r2SCAN+U gives K3CeAc2O6 (space group C2/m, monoclinic) a me* of 0.48 m_e. r2SCAN meta-GGA gives Ca4N2ClF (space group R-3m, rhombohedral) a me* of 0.62 m_e. r2SCAN+rVV10 gives Cs2NaCaCl5 (space group Cmc2_1, orthorhombic) a me* of 0.64 m_e. r2SCAN+rVV10 gives Cs3RbTl2H6 (space group P-3m1, trigonal) a me* of 0.39 m_e. r2SCAN+U gives magnesium ferrite (space group C2/m, monoclinic) a me* of 12.00 m_e. r2SCAN+rVV10 gives RbAuI6 (space group P-1, triclinic) a me* of 0.92 m_e. r2SCAN+U gives Cr2UVO8 (space group Cmmm, orthorhombic) a me* of 1.70 m_e. r2SCAN meta-GGA gives K3TbSi3O8(OH)2 (space group Pnma, orthorhombic) a me* of 0.49 m_e.